surface obtained by adding 13.5 F atoms per nm² to pristine Si(100) with tilted dimers in p(2×2) order, one impact of a neutral 35 eV Ar atom, normal incidence, aimed 0.1 Å from the highest Si atom, on a line passing 1.30 Å from F 0.8 Å above the top and 1.50 Å from F 0.6 Å above the top, slab at 0 K, at the moment of greatest force on the projectile | r²SCAN+rVV10 on r²SCAN geometries (remark: not checked against measurements; one trajectory, not a mean) | relative potential energy (reference: substrate at rest, projectile far from the surface) 17.97 eV